Computed values

K3Au2 (space group No. 71) was studied in r2SCAN, where its states at the Fermi level equals 0.34 per eV per atom. Within r2SCAN, Ir (space group P42/mnm) is found to have a states at the Fermi level of 1.20 per eV per atom. CaMg30HfO32 (space group No. 123) was studied in r2SCAN, where its states at the Fermi level equals 0.065 per eV per atom. Li2AuGe (space group No. 216) was studied in r2SCAN, where its states at the Fermi level equals 0.25 per eV per atom. Ag5Zn2Al5 (space group No. 12) was studied in r2SCAN, where its states at the Fermi level equals 0.27 per eV per atom. Within r2SCAN, Ca6Zn2N (space group No. 225) is found to have a states at the Fermi level of 0.60 per eV per atom. Within r2SCAN, Nb2MnCo3 (space group No. 166) is found to have a states at the Fermi level of 0.94 per eV per atom. SrSc(BO3)2 (space group No. 148) was studied in r2SCAN, where its states at the Fermi level equals 0.57 per eV per atom. Within r2SCAN, HfNb2Zn6 (space group No. 166) is found to have a states at the Fermi level of 0.35 per eV per atom. Within r2SCAN, Ag2In8Ga (space group No. 12) is found to have a states at the Fermi level of 0.36 per eV per atom. Au8In2Si (space group No. 8) was studied in r2SCAN, where its states at the Fermi level equals 0.27 per eV per atom. Within r2SCAN, Li8Zn2Ge3 (space group No. 167) is found to have a states at the Fermi level of 0.098 per eV per atom.